According to hybrid DFT (HSE06), KCu2(SeO4)2(OH)2 [C2/m] has a calculated energy gap of 1.53 eV.
According to DFT (r2SCAN), Hf₄AlP [I422, #97] has a calculated energy gap of 0.00 eV.
According to hybrid DFT (HSE06), TiF₄ [P-1, #2] has a calculated energy gap of 7.35 eV.
According to hybrid DFT (HSE06), LiRhPtSi [F-43m, #216] has a calculated energy gap of 0.00 eV.
At the hybrid DFT (HSE06) level, NiSbAsO6 [P-31c] shows a calculated energy gap of 3.99 eV.
According to hybrid DFT (HSE06), Li6U2ZrN6 [P-31m] has a calculated energy gap of 0.00 eV.
At the r2SCAN+rVV10 level, C18H15Cl3N2Zn [P-1] shows a calculated energy gap of 2.51 eV.
At the hybrid DFT (HSE06) level, Ac₃Al₂MoO₉ [P-3m1, #164] shows a calculated energy gap of 2.61 eV.
At the hybrid DFT (HSE06) level, Pt₂Ge [P4/nmm, #129] shows a calculated energy gap of 0.00 eV.
At the hybrid DFT (HSE06) level, calcium sulfate hemihydrate (Ca₂(SO₄)₂·H₂O) [C2, #5] shows a calculated energy gap of 7.86 eV.
According to DFT (r2SCAN), MnNb₄C₂S₄ [P2/m, #10] has a calculated energy gap of 0.00 eV.
According to hybrid DFT (HSE06), TlCuUS₃ [Cmcm, #63] has a calculated energy gap of 2.03 eV.